Computed values

rearranged form of fluorinated α-Al2O3(1-102), with terminal F and bridging F, after adsorbing 6.6 HF per nm², A = 1.22 nm² per surface cell by r2SCAN+rVV10 (remark: a rebuilt layer, which a real surface needn't reach; from a provisional projection) => ICOHP_avg,before of retained F–Al back bonds for surface F that ends up bonded to 1 added H -4.55 eV, final-state average ICOHP of the unbroken back bonds to Al of surface F atoms having 1 added H neighbors -6.17 eV